Calculated properties

Formula  Functional  Remark  Result
the reaction CHCHCH(O)CHCCC* → CCHCH(O)CHCCC* + H* on Ru(10-11)  rev-vdW-DF2  this method missed its lab check  activation energy from the adsorbed reactant 0.22 eV
Mo–H bond cleavage in adsorbed MoH on Mo(110), leaving Mo* and H*  r2SCAN+rVV10//rev-vdW-DF2  the same calculation in rev-vdW-DF2 missed its lab check  activation energy from the adsorbed reactant 0.17 eV
the reaction Al(CH3)2Cl* → Al(CH3)Cl* + CH3* on Rh(111)  rev-vdW-DF2  this method missed its lab check; it probably has a faster way to split  activation energy from the adsorbed reactant 0.02 eV; TS energy vs. gas-phase reactant -1.95 eV